First-principles data

ωB97M-V//ωB97X-D3(BJ) gives the gas-phase dissociative ionization e⁻ + CoCp(N2) → CoCp⁺ + N2 + 2 e⁻ (remark: not checked against measurements) an Eth (thermochemical, 0 K) of 7.61 eV.

B2GP-PLYP-D3(BJ)//ωB97X-D3(BJ) predicts that the gas-phase dissociative electron attachment e⁻ + AlF3(PMe3) → AlF2(PMe3) + F⁻ (remark: not checked against measurements) has an Eth (thermochemical, 0 K) of 3.73 eV.

r2SCAN-D4//ωB97X-D3(BJ) gives the gas-phase ion-pair formation e⁻ + MoO2MeCl → MoO2Me⁺ + Cl⁻ + e⁻ (remark: not checked against measurements) an Eth (thermochemical, 0 K) of 9.58 eV.

B2GP-PLYP-D3(BJ)//ωB97X-D3(BJ) gives the gas-phase dissociative electron attachment e⁻ + CH2OMe → CH3OCH + H⁻ (parent molecule: methoxymethyl radical) (remark: not checked against measurements) an Eth (thermochemical, 0 K) of 2.95 eV.

r2SCAN-D4//ωB97X-D3(BJ) predicts that the gas-phase dissociative electron attachment e⁻ + Rh(iPr-amd)(CO)2 → Rh(CO)2 + iPr-amd⁻ (iPr-amd: N,N'-diisopropylacetamidinato) (remark: not checked against measurements) has an Eth (thermochemical, 0 K) of 2.18 eV.

ωB97M-V//ωB97X-D3(BJ) predicts that the gas-phase dissociative electron attachment e⁻ + Si(NMe2)3(NEtMe) → Si(NMe2)2(NEtMe)⁻ + NMe2 (remark: not checked against measurements) has an Eth (thermochemical, 0 K) of 3.18 eV.

r2SCAN-D4//ωB97X-D3(BJ) gives the reaction B(PH3)(g) + e⁻ → B⁻(g) + PH3(g) (remark: not checked against measurements; a ground state's spin is unsure) an Eth (thermochemical, 0 K) of 0.18 eV.

B2GP-PLYP-D3(BJ)//ωB97X-D3(BJ) gives the gas-phase ion-pair dissociation e⁻ + MoH2F3 → MoH2F2⁺ (rearranged) + F⁻ + e⁻ (remark: not checked against measurements) an Eth (thermochemical, 0 K) of 9.91 eV.

B2GP-PLYP-D3(BJ)//ωB97X-D3(BJ) predicts that the gas-phase dissociative electron attachment e⁻ + Hdmae → (CH3)2NCHCH2OH⁻ + H (parent molecule: 2-dimethylaminoethanol) (remark: not checked against measurements) has an Eth (thermochemical, 0 K) of 3.59 eV.

PBE0-D3(BJ)//ωB97X-D3(BJ) predicts that the reaction Co(PF3)3(g) + e⁻ → Co(PF3)2⁺(g) + PF3(g) + 2e⁻ (remark: not checked against measurements) has an Eth (thermochemical, 0 K) of 8.11 eV.

CCSD(T)//ωB97X-D3(BJ) gives the gas-phase ion-pair formation e⁻ + AlH2(OEt) → AlH(OEt)⁺ + H⁻ + e⁻ (remark: not checked against measurements) an Eth (thermochemical, 0 K) of 9.60 eV.

r2SCAN-D4//ωB97X-D3(BJ) gives the gas-phase dissociative electron attachment e⁻ + IrH(CO)4 → Ir(CO)4 + H⁻ (remark: not checked against measurements) an Eth (thermochemical, 0 K) of 2.35 eV.

B2GP-PLYP-D3(BJ)//ωB97X-D3(BJ) gives the gas-phase electron-impact dissociative ionization B(O)H + e⁻ → H⁺ + BO + 2e⁻ (remark: not checked against measurements) an Eth (thermochemical, 0 K) of 18.30 eV.

B2GP-PLYP-D3(BJ)//ωB97X-D3(BJ) gives the gas-phase dissociative electron attachment e⁻ + SiHF → SiF + H⁻ (remark: not checked against measurements) an Eth (thermochemical, 0 K) of 2.54 eV.

B2GP-PLYP-D3(BJ)//ωB97X-D3(BJ) predicts that the Cl-loss channel forming IrOCl3⁻ in DEA to gaseous IrOCl4 (remark: not checked against measurements; a ground state's spin is unsure; spin-contaminated) has an Eth (thermochemical, 0 K) of -2.13 eV.

PBE0-D3(BJ)//ωB97X-D3(BJ) gives the reaction MoCl2(CO)(g) + e⁻ → MoCl2⁻(g) + CO(g) (remark: not checked against measurements; a ground state's spin is unsure) an Eth (thermochemical, 0 K) of -1.17 eV.

PBE0-D3(BJ)//ωB97X-D3(BJ) predicts that the gas-phase dissociative ionization e⁻ + YCp → Y + Cp⁺ + 2 e⁻ (remark: not checked against measurements; a ground state's spin is unsure; an atom's spin-orbit lowering may be too small) has an Eth (thermochemical, 0 K) of 12.21 eV.

B2GP-PLYP-D3(BJ)//ωB97X-D3(BJ) predicts that the gas-phase ion-pair formation e⁻ + HNsBu2 → CH3CHNHCH(CH3)CH2CH3⁺ + C2H5⁻ + e⁻ (parent molecule: di-sec-butylamine) (remark: not checked against measurements) has an Eth (thermochemical, 0 K) of 8.59 eV.

r2SCAN-D4//ωB97X-D3(BJ) predicts that electron-attachment-induced fragmentation of gaseous Mo(OH) into OH⁻ and a neutral molybdenum atom (remark: not checked against measurements) has an Eth (thermochemical, 0 K) of 1.93 eV.

CCSD(T)//ωB97X-D3(BJ) gives the gas-phase dissociative ionization e⁻ + SeH(NHMe) → SeH⁺ + NHMe + 2 e⁻ (remark: not checked against measurements) an Eth (thermochemical, 0 K) of 11.95 eV.

PBE0-D3(BJ)//ωB97X-D3(BJ) gives the gas-phase dissociative ionization e⁻ + Ge(OH)(OiPr) → Ge(OiPr)⁺ + OH + 2 e⁻ (remark: not checked against measurements) an Eth (thermochemical, 0 K) of 10.72 eV.

B2GP-PLYP-D3(BJ)//ωB97X-D3(BJ) gives the gas-phase dissociative ionization e⁻ + BMe2(NMe2) → BMe2⁺ + NMe2 + 2 e⁻ (remark: not checked against measurements) an Eth (thermochemical, 0 K) of 11.22 eV.

PBE0-D3(BJ)//ωB97X-D3(BJ) gives the Cl-loss channel forming IrCl2(OH)⁻ in DEA to gaseous IrCl3(OH) (remark: not checked against measurements) an Eth (thermochemical, 0 K) of -0.32 eV.

CCSD(T)//ωB97X-D3(BJ) gives the gas-phase ion-pair formation e⁻ + AuMe(CNMe) → Au(CNMe)⁺ + CH3⁻ + e⁻ (CNMe: methyl isocyanide) (remark: not checked against measurements) an Eth (thermochemical, 0 K) of 9.77 eV.